DFT results

4H-SiC [P63mc], Mg on Si's site next to P on Si's site, 4H polytype, charge 0, C1 symmetry, atom: the defect's P, with 4 C as neighbours by PBEsol at r2SCAN's lattice => single-atom (Einstein) wavenumber (stiffest axis, with all other atoms held) 552 cm-1
wurtzite gallium(III) nitride [P6₃mc], defect pair of boron at the gallium position and aluminum at the gallium position (BGa–AlGa), charge +1, Cs symmetry, atom: the defect's B, with 3 N as neighbours by DFT-r2SCAN (remark: further local modes may be missing) => single-atom (Einstein) wavenumber (stiffest axis, with all other atoms held) 799 cm-1, single-atom (Einstein) wavenumber (middle axis, with all other atoms held) 786 cm-1, single-atom (Einstein) wavenumber (softest axis, with all other atoms held) 605 cm-1